{"compound": "wurtzite ZnO", "space_group": "P63mc", "system": "vanadium (V, which isn't a vacancy) on Zn's site, net spin 0 μB at charge +3 and 1 μB at charge +2", "method": "r2SCAN + one-dimensional multiphonon theory with HSE06 coupling", "remark": "from an extrapolated curve; other routes probably dominate; depends on where the coupling is taken; such values missed their lab check badly, and real capture can be far faster", "direct multiphonon capture cross-section at 300 K (electron capture at charge +3) [cm²]": 2.2e-17}